Calculated properties

| formula | symmetry | case | method | remark | result |
|---|---|---|---|---|---|
| Rh$_{3}$In$_{4}$ (0001) | R$\bar{3}$m | 7.2-Å-thick slab | DFT-r2SCAN | - | density of states N(E) averaged over approximately E$_{F}$ ± 0.2 eV 0.564 states/eV per atom |
| Cu$_{2}$CdIn$_{2}$Se$_{5}$ (010) | Cm | 6.2-Å-thick slab | DFT-r2SCAN | doubtful: the gap is so narrow that the bands may be crossed or inverted | theoretical minimum direct band gap 0.170 eV |
| Al3B2P5 | R3m | neutral B interstitial, 30-atom cell | DFT-PBEsol | doubtful | total spin magnetic moment of the cell 0.236 μ_B; maximum local spin moment 0.011 μ_B |
| barium hexafluororhodate(IV) | R$\bar{3}$m | - | DFT-PBEsol | - | density of states N(E) averaged over approximately E$_{F}$ ± 0.4 eV 0.636 states/eV per atom; spin polarization near E$_{F}$ -57.83 %; maximum local spin moment 0.578 μ_B |
| Nb16ZrV | C2/m | - | GFN1-xTB (tight binding) | - | volume 18.8 Å3/atom |
| Ti$_{2}$WGe$_{2}$ | P4/mbm | vanadium dopant on a Ti site, site fraction 1/12 | DFT-HSE06 | - | density of states N(E) averaged over approximately E$_{F}$ ± 0.4 eV 0.345 states/eV per atom |
| Au$_{6}$AgSn$_{8}$ | R$\bar{3}$ | - | MS-PBEl | - | density of states N(E) averaged over approximately E$_{F}$ ± 0.4 eV 0.392 states/eV per atom |
| Nb$_{3}$Ni$_{2}$ (110) | I4/mmm | 9.0-Å-thick slab | DFT-HSE06 | - | theoretical bandgap energy 0.00 eV |